First-principles data

Within HSE06 on r2SCAN+rVV10 geometries, an antipolar Pbca ZrO₂ (100) slab in vacuum (6 cation layers) (indexed using lattice constants 10.1 × 5.3 × 5.1 Å, double-sided O adsorption as peroxo species, +2 O per face per lateral cell of 27 Å²) (remark: not checked against measurements; the k-mesh can miss a band edge) is found to have a depth of the bulk conduction band minimum below the mean vacuum level of the two faces of 4.88 eV. Within HSE06 on r2SCAN+rVV10 geometries, a Pbcn Hf₀.₅Zr₀.₅O₂ (011) slab in vacuum (8 cation layers) (4.9 x 5.7 x 5.2 Å reference cell for hkl, interleaved Hf and Zr planes, uncovered surfaces) (remark: not checked against measurements; the k-mesh can miss a band edge) is found to have an electron affinity from the bulk band edge for the surface with the higher vacuum level of 2.46 eV and an electron affinity from the bulk CBM at the surface with the lower vacuum level of 2.18 eV. Within one-shot HSE06 on r2SCAN+rVV10 orbitals and geometries, a free-standing (111) film of 5 cation layers cut from non-polar orthorhombic (Pbcn) HfO2 (indexed on a 4.9 × 5.7 × 5.2 Å cell, with 2 × (O replaced by 2 F) on each face per 48 Å² cell) (remark: not checked against measurements; the k-mesh can miss a band edge) is found to have a depth of the bulk conduction band minimum below the mean vacuum level of the two faces of 3.34 eV.